First-principles data

Sr5Au2O8 (I4/mmm), temperature: 300, carriers: electrons, doping: 19
functional: r2SCAN
effective polar phonon energy: 40 meV
AMSET input longitudinal modulus: 156 GPa